First-principles data

Formula & Space group & System & Method & Root-mean-square displacement of atoms from their ideal lattice positions [Å] & Largest principal strain against the perfect crystal at equal volume (in any cell, uncertain by up to 2 points) [%] \\
\hline
zirconium trialuminide & Pm-3m & random substitution of zirconium by aluminum, 5.8 defects per 100 lattice sites, i.e. 23% of the Zr sublattice & PBEsol & 0.06 & 0.3 \\